- cubic Rb2MnHgCl6 (space group Fm-3m, #225): r2SCAN (remark: not the ground state) mean electron effective mass 0.28 m_e
- Rb5Cl4I (space group C2/m), (100) surface, 13.6 Å film: PBEsol surface energy 0.2 J/m2
- tetragonal YNpSb2 (space group P4/mmm, #123): MS1 density of states within about 0.2 eV of the Fermi level 1.116 states/eV per atom, mean Fermi velocity 1.191 10⁵ m/s, spin polarisation near the Fermi level 88.17 %, largest spin moment on one atom 3.744 μB
- monoclinic MoVSeTe3 (space group C2/m, #12): rVV10 computed band gap 0.0 eV
- orthorhombic ScNi2Pt2Au (space group Imm2, #44): HSE06 density of states within about 0.4 eV of the Fermi level 0.465 states/eV per atom
- cubic V3Co (space group Pm-3n, #223), substitutional Zn on the Co site, 1 in 8: PBEsol density of states within about 0.4 eV of the Fermi level 1.099 states/eV per atom
- rhombohedral Th2S2SeH2 (space group R-3m, #166), ultrathin sheet, 2 layers: TASK ionization energy 7.6 eV
- CaPdBi, (100)-cut slab, about 11 Å thick (on the ordered crystal's own axes), with Sb for the outermost Bi: HSE12 work function 4.0 eV
- Ir2CoZn (space group R3m): HSE06 density of states within about 0.2 eV of the Fermi level 0.410 states/eV per atom, spin polarisation near the Fermi level 8.19 %, largest spin moment on one atom 2.180 μB
- MgZrAl, (10-10) film, about 14 Å thick (on the ordered crystal's own axes): r2SCAN work function 3.9 eV
- rhombohedral Ti2WNb2C5 (space group R3m, #160): HSE06 density of states within about 0.4 eV of the Fermi level 0.248 states/eV per atom
- monoclinic InAl3As3Sb(010) surface (space group Cm, #8), 6.3 Å film: PBEsol electron affinity 5.0 eV